Compound  Space group  Case  Method  Remark  Substitution energy [eV]
InBP2  P3m1  Cd substituting for In (site 1 of 2), 1 in 8  HSE06  -  0.13
As₂MgPd₇Te₂  I4/mmm, #139  Si dopant on an As site, 1 in 4  optB88-vdW  doubtful: it includes the strain energy of another functional's geometry  -0.09